Crystal  Case  Method  Remark  Result
bond scission in SiH₃CH₃* to give CH₃* and SiH₃* on Si-terminated Mo₃Si(110) with a pre-existing Cl adlayer of 8.9 atoms per nm²  1.35 nm² cell  rev-vdW-DF2  this method missed its lab check on clean surfaces' barriers; the layer rearranges into a higher form than its reference, and a lower one may exist; it binds differently on the clean surface  E_TS(covered) − E_TS(clean), both relative to the gas phase 3.17 eV
isolated Au adatom on the bare InP(110) surface  -  transition-state theory on PBEsol with r2SCAN+rVV10's prefactor  the same calculation in r2SCAN+rVV10 missed its lab check on barriers; the program warned about an electronic state  k_hop,2 per path, second-easiest direction (T = 25 °C) 0.017 s⁻¹; k_hop,2 per path, second-easiest direction (T = 100 °C) 11 s⁻¹; k_hop,2 per path, second-easiest direction (T = 250 °C) 19000 s⁻¹; k_hop,2 per path, second-easiest direction (T = 400 °C) 1.1e+06 s⁻¹